First-principles data

| crystal | space group | method | result |
|---|---|---|---|
| MnGa₃(112) slab | P4₂/mnm, No. 136 | r²SCAN | vacuum work function 4.30 eV |
| Fe₆Ga(401̄) slab | C2/m, No. 12 | r²SCAN | surface energy per unit area 2.28 J/m2 |